compound, symmetry, theory, reflectance at 450 nm [%], reflectance at 550 nm [%], reflectance at 633 nm [%], reflectance at 650 nm [%]
KTcP, P4/nmm, r2SCAN+rVV10, 25, 24, 27, 28
ScZr₅Zn₄, P4/mmm, DFT (r2SCAN), 55, 57, 56, 55
La4Sb2TeS, Imma, r2SCAN+rVV10, 32, 31, 28, 27
ordered CaMg₁.₅Cd₀.₅, P6₃/mmc, DFT (r2SCAN), 69, 73, 80, 80